Computed values

Within r²SCAN+rVV10, the reaction Si-H* + MoO2Cl2 → Si-Cl* + MoHO2Cl on Si0.5Ge0.5(100)-(2×1) with the dangling bond of each dimer atom saturated by one H (1.22 nm² of surface per supercell) (remark: one random arrangement of the alloy) is found to have a Si–Cl separation at the saddle point for the bond that forms of 2.42 angstrom, a Mo–H separation at the saddle point for the bond that forms of 1.83 angstrom, a dTS(Si–H) of the bond cleaved in the reaction of 1.74 angstrom and a lower bound on the saddle-point imaginary frequency of 62 cm-1.
Tricarbonyl(1,3-cyclohexadiene)ruthenium adsorbed on a full inhibitor layer of butanethiol (bound by BuSH → C4H9S* + ½ H2; 6.1 per nm²), less one molecule per cell, on bare (111) face of copper (surface cell area 1.48 nm², p = 10 Pa) was studied in transition-state theory on r²SCAN+rVV10 (remark: not checked against measurements; with estimated vibrations), where its log10 of the equilibrium fractional coverage by the intact molecule at 250 °C, ignoring reactions equals -9.2.
The reaction MoO2Cl2 → MoO2Cl* + Cl* at a full inhibitor layer of aniline (bound by aniline → C6H6N* + ½ H2; 4.0 per nm²) on Ru(0001), with a quarter layer of O in hcp hollows (2×2) (1.76 nm² cell, gas at 10 Pa) was studied in transition-state theory on r²SCAN+rVV10 (remark: not checked against measurements; from a constrained structure, not a true saddle; the inhibitors move aside, over an unknown barrier; the top may be a constrained point on the way into the layer; with estimated vibrations), where its Arrhenius activation energy at 400 °C, relative to the adsorbed state equals 1.12 eV, its log10 of the frequency factor for reaction of the adsorbed molecule in s⁻¹ at 400 °C equals 12.5, its log10(k/s⁻¹) from the adsorbed state at 400 °C equals 4.1, its log10 kr (reverse reaction, kr in s⁻¹) at 400 °C equals 10.5 and its log10 of the gross forward rate per site in s⁻¹ at 400 °C, not corrected for the reverse reaction equals -3.8.
Within RPBE//r²SCAN+rVV10, the reaction HfCp2Cl2 → Hf(C5H5)Cl2* + C5H5* (with further changes of bonds; HfCp2Cl2 = dichlorobis(cyclopentadienyl)hafnium) on model Ru native oxide: disordered RuO2 overlayer on Ru(0001), 3.8 OH per nm² (1.57 nm² of surface per supercell) (remark: r2SCAN+rVV10 missed its lab check on barriers; a lower path may exist; its electronic state is in doubt; one patch of a glass that a learned potential made; other bonds change too) is found to have a TS energy relative to separated reactants of 1.78 eV.
The reaction Ru(chd)(CO)2* + H2 → Ru(chd)(CO)2(H2) (which leaves the surface) on TiN(111), with a full layer of O in the places of the next N, and H on one O in three, carrying the product of Ru(chd)(CO)3 → Ru(chd)(CO)2* + CO (surface cell area 0.93 nm², p = 10 Pa) was studied in transition-state theory on rev-vdW-DF2//r²SCAN+rVV10 (remark: not checked against measurements), where its Arrhenius activation energy at 250 °C, relative to the adsorbed state equals 0.51 eV, its log10(k/s⁻¹) from the adsorbed state at 250 °C equals 6.8, its log10 kr (reverse reaction, kr in s⁻¹) at 250 °C equals 8.3, its EA (Arrhenius) for volatile product desorption at 250 °C equals 0.56 eV, its log10 of the desorption rate constant of the gaseous product in s⁻¹ at 250 °C equals 12.2 and its log10 of the probability of reaction per gas-surface collision at 250 °C equals -5.8.
The initial uptake of tetraisopropoxohafnium with no inhibitor on clean Co(0001) surface versus an a-SiO2 surface with 4.1 OH groups per nm² (under 10 Pa of precursor) was studied in transition-state theory on optB88-vdW//r²SCAN+rVV10 (no better than guessing on published processes) (remark: r2SCAN+rVV10 missed its lab check on sticking probabilities; first steps on ideal surfaces, not a film's selectivity; one patch of a glass that a learned potential made; the slab has a lower form; this approach missed its lab check on selectivity; uptake on Co(0001) may be too high), where its log10 of the uptake selectivity for Co(0001) over SiO2 (ratio of rates) at 150 °C equals 0.0, its log10 of the uptake selectivity for Co(0001) over SiO2 (ratio of rates) at 250 °C equals 0.0 and its log10 of the uptake selectivity for Co(0001) over SiO2 (ratio of rates) at 350 °C equals 0.0.
The reaction N-H* + Ru(EtCp)2 → N-Ru(EtCp)* + EtCpH (Ru(EtCp)2 = bis(ethylcyclopentadienyl)ruthenium) at a full inhibitor layer of butanethiol (bound by BuSH + NH2* → C4H9S* + NH3; 3.4 per nm²), less one molecule per cell, on Si(100)-(2×1) surface with one NH2 and one H per dimer and all NH2 groups aligned on one side of the row (1.18 nm² of surface per supercell) was studied in optB88-vdW//r²SCAN+rVV10 (remark: not checked against measurements; crowded by its periodic images), where its activation barrier relative to the adsorbed state equals 3.29 eV.
Within transition-state theory on HSE06-D3(BJ)//r²SCAN+rVV10, the reaction O-H* + Hf(NMe2)4 → O-Hf(NMe2)3* + HNMe2 (Hf(NMe2)4 = tetrakis(dimethylamido)hafnium) at a full inhibitor layer of benzoic acid (bound by PhCOOH + OH* → C7H5O2* + H2O; 5.0 per nm²), less one molecule per cell, on amorphous HfO2 with 6.7 OH per nm² (1.19 nm² cell, gas at 10 Pa) (remark: not checked against measurements; a higher saddle may lie on the way; a surface atom is drawn up, over an unknown barrier; an unconfirmed saddle; includes a rearrangement of the surface; one patch of a glass that a learned potential made; other bonds change too; the inhibitors move aside, over an unknown barrier; with estimated vibrations) is found to have a log10(r_net / s⁻¹) per site at 150 °C, competing reactions neglected of -32.2, a log10(r_net / s⁻¹) per site at 250 °C, competing reactions neglected of -27.1 and a log10(r_net / s⁻¹) per site at 350 °C, competing reactions neglected of -23.6.
The reaction C5H14NSi* → CH3* + C4H11NSi* at a full inhibitor layer of (dimethylamino)trimethylsilane (bound by SiMe3(NMe2) → SiC5H14N* + ½ H2; 2.0 per nm²) on bare (0001) face of cobalt (1.47 nm² of surface per supercell) was studied in optB88-vdW//r²SCAN+rVV10 (remark: r2SCAN+rVV10 missed its lab check on layers' densities and losses; the products may lie far above their lowest places), where its E_rxn, adsorbed final state equals 0.28 eV.
The reaction Ru(EtCp)2 → C14H17Ru* + H* (by C-H scission; Ru(EtCp)2 = bis(ethylcyclopentadienyl)ruthenium) at a full inhibitor layer of (dimethylamino)trimethylsilane (bound by SiMe3(NMe2) → SiC5H14N* + ½ H2; 1.9 per nm²) on bare (111) face of iridium (surface cell area 1.59 nm², p = 10 Pa) was studied in transition-state theory on optB88-vdW//r²SCAN+rVV10 (remark: not checked against measurements; with estimated vibrations), where its Arrhenius activation energy at 250 °C, relative to the adsorbed state equals 1.46 eV, its log10(k/s⁻¹) from the adsorbed state at 250 °C equals -2.0, its log10 kr (reverse reaction, kr in s⁻¹) at 250 °C equals 6.4 and its log10 of the probability of reaction per gas-surface collision at 250 °C equals -11.4.
Within transition-state theory on optB88-vdW//r²SCAN+rVV10, tricarbonyl(trimethylenemethane)ruthenium adsorbed on W(110), with half a layer of O in threefold hollows (2×1) (1.13 nm² cell, gas at 10 Pa) (remark: not checked against measurements; a bond of the adsorbed molecule is much longer than in the gas; a lower, reacted state exists) is found to have a log10 of the equilibrium fractional coverage by the intact molecule at 250 °C, ignoring reactions of -8.5.
Within transition-state theory on optB88-vdW//r²SCAN+rVV10, bis(2,4-dimethylpentadienyl)ruthenium adsorbed on amorphous Al2O3 surface with an OH density of 7.2 nm⁻² (surface cell area 2.22 nm², p = 10 Pa) (remark: not checked against measurements; one patch of a glass that a learned potential made; the slab has a lower form) is found to have a log10 of the equilibrium fractional coverage by the intact molecule at 250 °C, ignoring reactions of -2.2.